Formula  Symmetry  Case  Functional  Remark  Static k value  lab value
Mg₂N₂OSSc₂  I4/mmm  -  DFT (r2SCAN)  doubtful  344  -
AlGaIn₂Se₆  P1  -  DFT (PBEsol)  doubtful  12  -
S₈Sc₃Y  P1  -  DFT (r2SCAN)  -  13  -
SrO3  Aea2  -  DFT (PBEsol)  -  10  -
O₈RbS₂Sc  P3̄m1  -  DFT (r2SCAN)  -  7  -
AlGa₂P₂Sb  Cm  +2% (100) biaxial strain  DFT (r2SCAN)  doubtful  13  -
Ruddlesden-Popper O₄Sr₂Ti  I4/mmm  +1.5% shear, axes [100] and [001]  DFT (PBEsol)  -  63  unstrained O4Sr2Ti (I4/mmm): static permittivity 37 (ceramic, microwave frequency)
CdLi₂Se₃SnTe  Cm  -  DFT (PBEsol)  doubtful  10  -
Ba2YAg5S6  C2/m  +0.5% biaxial strain in the (010) plane  DFT (PBEsol)  -  16  -
Sn2Cd2SeTe3  Pm  -  DFT (r2SCAN)  doubtful  20  -
BaCu₂F₂S₂Sr  P4mm  +2.4% shear, axes [110] and [001]  r2SCAN+D4  -  13  -
Al₂GaLu₂N₅  R3̄m  uniaxial [11̄00] strain of -3.6%  DFT (PBEsol)  -  44  -